DFT results

HSE06 ΔSCF on r²SCAN geometries gives an O atom (of a hydroxyl; neighbours Ga at 1.89 Å (which has 4 O), In at 2.25 Å (6 O); H at 0.984 Å; 0.98 Å from the defect) at interstitial H (charge -1; as a hydroxyl; nearest metals Ga at 2.5 Å, In at 2.7 Å, In at 2.9 Å, In at 2.9 Å and Zn at 3.0 Å) in InGaZnO<sub>4</sub> in the amorphous phase (remark: a learned potential made the glass; it may ionize in a larger cell; metals trap two of the electrons, and in HSE06 such forms are almost never as stable as charge +1; includes a lasting rearrangement of the glass; without the cell's charged background, about 0.2 eV higher per unit of positive charge) a core-level O 1s binding-energy shift (relative to its element's mean in the defect-free film) of 1.08 eV.